Simulation summary

* triclinic Ca2C2I (space group P-1): r2SCAN mean Bader basin volume (Ca) 14.2 Å³, mean Bader basin volume (C) 18.6 Å³, mean Bader basin volume (I) 47.5 Å³
* rhombohedral TlIn2GaF6 (space group R-3): r2SCAN calculated least direct gap 3.14 eV, calculated band gap with spin-orbit coupling 2.82 eV
* tetragonal Sr5Ag2Au (space group I4/mcm): r2SCAN reflectance (450 nm) 57 %, reflectance (550 nm) 64 %, reflectance (633 nm) 69 %, reflectance (650 nm) 70 %
* triclinic C14H14ClNO4 (space group P-1): r2SCAN+rVV10 nearest neighbours (C–H) 1.08 Å, nearest neighbours (C–O) 1.21 Å, nearest neighbours (C–N) 1.30 Å, nearest neighbours (C–C) 1.38 Å, nearest neighbours (C–Cl) 1.75 Å
* CaGaAl (space group P-6m2): r2SCAN interband ε2 (0.5 eV) 8.7, interband ε2 (0.75 eV) 7.2, interband ε2 (1 eV) 2.7, interband ε2 (1.25 eV) 1.4, interband ε2 (1.5 eV) 8.6, interband ε2 (2 eV) 29
* HoYAg2Te4 (space group Cmm2): r2SCAN+rVV10 shifted to the HSE06 gap refractive index at 589 nm (along a) 3.76, refractive index at 589 nm (along b) 3.75, refractive index at 589 nm (along c) 3.68
* orthorhombic Ta4NbRh (space group Cmmm): r2SCAN plasma frequency 4.91 eV, rms Fermi velocity 5.52 ×10⁵ m/s, resistivity times mean free path 12.2 ×10⁻¹⁶ Ω m², lowest plasma frequency 3.93 eV, highest plasma frequency 5.44 eV, resistivity times mean free path along best axis 9.88 ×10⁻¹⁶ Ω m²
* hexagonal YCo6Si4 (space group P-6m2): r2SCAN energy of formation -0.51 eV per atom
* tetragonal Sr2RhIr3Si4 (space group P-4m2): r2SCAN colour CIELAB (L*) 77, colour CIELAB (a*) 4, colour CIELAB (b*) 5, colour CIELAB (C*) 6
* Cs2KBi2Cl9 (space group P321): r2SCAN+rVV10 electrons per atom (filled shells, Bi 6p) 1.9, electrons per atom (filled shells, Cl 3p) 5.5, band centre from the valence band top (filled shells, Cl 3p) -1.86 eV
* trigonal Ti2VCo3 (space group P-3m1): r2SCAN unscreened plasma energy of free electrons 3.44 eV, least unscreened plasma energy over polarisations 3.32 eV, lowest plasmon 15.85 eV, sunlight absorbed by an opaque piece 47 %, daylight through a 10 nm film 19 %, width of hyperbolic range 0.00 eV
* LaCuO3 (space group R-3c): r2SCAN shifted to the HSE06 gap refractive index at long wavelengths 3.23, electronic permittivity 10.4, refractive index at 589 nm 4.51, birefringence at long wavelengths 0.053, birefringence at 589 nm 0.118, onset of direct absorption at 1 per μm 2.35 eV